Simulation summary

Calculations on Sc on Hf's site next to Ta on Hf's site in monoclinic HfO2 in P21/c (charge -1, spin 1/2, about C1 symmetry, nucleus: O with 1 Hf at 2.01 Å, 1 Ta at 2.02 Å and 1 Sc at 2.15 Å, 2.02 Å from the atom with the most spin) with r²SCAN on HSE06 geometries (remark: in a test radical the isotropic part was over 25% off the all-electron value) yield a ¹⁷O Fermi contact term of 0.92 MHz and an anisotropic ¹⁷O hyperfine coupling constant b (A∥ = a + 2b) of -3.24 MHz.

Calculations on Li on Mg's site in MgO in Fm-3m (charge +1, spin 1, about Cs symmetry, nucleus: O with 5 Mg at 2.07 to 2.11 Å and 1 Li at 2.09 Å, 2.97 Å from the atom with the most spin) with DD-PBE0 on HSE06 geometries (remark: HSE06, which gave the structure, may spread the hole too far) yield a ¹⁷O Fermi contact term of -4.60 MHz, an anisotropic ¹⁷O hyperfine coupling constant b (A∥ = a + 2b) of -5.63 MHz, a nuclear quadrupole coupling constant of ¹⁷O of -1.24 MHz and an integrated spin magnetization in the atom's Voronoi volume of 0.076 electrons.

Calculations on substitutional Zn on the Sn site in cassiterite (tin dioxide) (charge 0, spin 1, about C2v symmetry, nucleus: O with 2 Sn at 2.14 to 2.16 Å and 1 Zn at 2.32 Å, with the most spin, mean of 2 alike) with DD-PBE0 on HSE06 geometries (remark: a lower, rearranged state exists) yield a ¹⁷O Fermi contact term of -25.1 MHz, an anisotropic ¹⁷O hyperfine coupling constant b (A∥ = a + 2b) of -66.9 MHz, a nuclear quadrupole coupling constant of ¹⁷O of -14.1 MHz and an integrated spin magnetization in the atom's Voronoi volume of 0.922 electrons.

With HSE, we obtain for substitutional C on the Al site adjacent to substitutional C on the Al site in α-alumina in R-3c (charge +3, spin 1/2, about C1 symmetry, nucleus: O with 3 Al at 1.89 to 1.99 Å, with the most spin) a ¹⁷O Fermi contact term of -53.6 MHz, an anisotropic ¹⁷O hyperfine coupling constant b (A∥ = a + 2b) of -121 MHz, a nuclear quadrupole coupling constant of ¹⁷O of -12.3 MHz, a quadrupole asymmetry parameter of 0.19, an integrated spin magnetization in the atom's Voronoi volume of 0.779 electrons and a s contribution to the site's PAW-sphere spin magnetisation of 0.012 electrons.

With r²SCAN on HSE06 geometries, we obtain for substitutional Ni on the Zr site in monoclinic zirconia in P21/c (charge 0, spin 1, about C1 symmetry, nucleus: O with 3 Zr at 2.03 to 2.18 Å, 4.52 Å from the atom with the most spin) (remark: a lower, rearranged state exists; in a test radical the isotropic part was over 25% off the all-electron value) a ¹⁷O Fermi contact term of -3.57 MHz and an anisotropic ¹⁷O hyperfine coupling constant b (A∥ = a + 2b) of -3.40 MHz.

Calculations on substitutional Al on the Hf site adjacent to substitutional Ta on the Hf site in HfZrO4 (HZO) in Pc (polar orthorhombic phase, Hf and Zr in alternate (001) planes, charge +1, spin 1/2, about C1 symmetry, nucleus: O with 1 Al at 1.96 Å, 1 Hf at 2.05 Å and 1 Zr at 2.19 Å, 2.41 Å from the atom with the most spin) with DD-PBE0 on HSE06 geometries yield a ¹⁷O Fermi contact term of -29.0 MHz, an anisotropic ¹⁷O hyperfine coupling constant b (A∥ = a + 2b) of -26.5 MHz, a nuclear quadrupole coupling constant of ¹⁷O of -1.82 MHz and an integrated spin magnetization in the atom's Voronoi volume of 0.158 electrons.

Calculations on substitutional Os on the Si site in quartz (silica) in P3221 (charge -1, spin 3/2, about C2 symmetry, nucleus: O with 2 Si at 1.60 to 1.62 Å, 4.36 Å from the atom with the most spin, mean of 2 alike) with DD-PBE0 on HSE06 geometries yield a ¹⁷O Fermi contact term of -0.32 MHz, an anisotropic ¹⁷O hyperfine coupling constant b (A∥ = a + 2b) of -0.14 MHz, a nuclear quadrupole coupling constant of ¹⁷O of -5.08 MHz and an integrated spin magnetization in the atom's Voronoi volume of 0.001 electrons.

Calculations on substitutional N on the O site adjacent to substitutional S on the O site in β-gallium oxide (charge 0, spin 1/2, on the O site with 3 Ga at a mean 1.91 Å and the O site with 3 Ga at a mean 1.87 Å, about C1 symmetry, nucleus: O with 3 Ga at 1.84 to 1.94 Å, 3.03 Å from the atom with the most spin) with HSE (remark: this charge is never the stable one) yield a ¹⁷O Fermi contact term of -1.89 MHz, an anisotropic ¹⁷O hyperfine coupling constant b (A∥ = a + 2b) of -3.01 MHz, a nuclear quadrupole coupling constant of ¹⁷O of 6.43 MHz, a quadrupole asymmetry parameter of 0.05, an integrated spin magnetization in the atom's Voronoi volume of 0.016 electrons and a Np↑ − Np↓ in the atom's PAW sphere of 0.013 electrons.

With HSE, we obtain for substitutional Mg on the In site adjacent to substitutional Sn on the In site in cubic indium oxide (charge +1, spin 1/2, on the In site with 6 O at a mean 2.18 Å and the In site with 6 O at a mean 2.19 Å, about C1 symmetry, nucleus: O with 1 Mg at 2.09 Å and 3 In at 2.20 to 2.25 Å, 2.55 Å from the atom with the most spin) a ¹⁷O Fermi contact term of -29.1 MHz, an anisotropic ¹⁷O hyperfine coupling constant b (A∥ = a + 2b) of -25.7 MHz, a nuclear quadrupole coupling constant of ¹⁷O of -1.90 MHz, a quadrupole asymmetry parameter of 0.77, an integrated spin magnetization in the atom's Voronoi volume of 0.153 electrons and a s contribution to the site's PAW-sphere spin magnetisation of 0.005 electrons.

With PBEsol on HSE06 geometries, we obtain for substitutional Li on the Zn site adjacent to substitutional Mg on the Zn site in InGaZnO4 (IGZO) in P2/m (Ga and Zn ordered in rows, charge +1, spin 1, about Cs symmetry, nucleus: O with 1 Li at 1.92 Å and 3 In at 2.14 to 2.15 Å, 2.84 Å from the atom with the most spin) a ¹⁷O Fermi contact term of -4.42 MHz, an anisotropic ¹⁷O hyperfine coupling constant b (A∥ = a + 2b) of 4.83 MHz, a nuclear quadrupole coupling constant of ¹⁷O of 1.73 MHz and an integrated spin magnetization in the atom's Voronoi volume of 0.123 electrons.

With PBEsol on HSE06 geometries, we obtain for Co on Ge's site in rutile GeO2 in P42/mnm (charge 0, spin 1/2, about D2h symmetry, nucleus: O with 3 Ge at 1.86 to 1.91 Å, 3.46 Å from the atom with the most spin, mean of 4 alike) a ¹⁷O Fermi contact term of 0.85 MHz, an anisotropic ¹⁷O hyperfine coupling constant b (A∥ = a + 2b) of 0.45 MHz, a nuclear quadrupole coupling constant of ¹⁷O of 7.63 MHz and an integrated spin magnetization in the atom's Voronoi volume of 0.003 electrons.

With DD-PBE0 on HSE06 geometries, we obtain for substitutional N on the O site adjacent to an O vacancy in cubic yttrium oxide in Ia-3 (charge +2, spin 1/2, about C1 symmetry, nucleus: O with 4 Y at 2.21 to 2.34 Å, 3.28 Å from the atom with the most spin) a ¹⁷O Fermi contact term of -2.24 MHz, an anisotropic ¹⁷O hyperfine coupling constant b (A∥ = a + 2b) of -1.98 MHz, a nuclear quadrupole coupling constant of ¹⁷O of -0.90 MHz and an integrated spin magnetization in the atom's Voronoi volume of 0.011 electrons.